Formula	Symmetry	Method	Result	measured
rutile TiO2	P42/mnm	LAK	theoretical bandgap energy 2.36 eV	band gap 3.05 eV (rutile, crystalline)
ZnGe2O5	Cmcm	SevenNet-l3i5 (machine-learned potential)	Debye temperature Θ$_{D}$ from the average sound velocity 501.3 K	-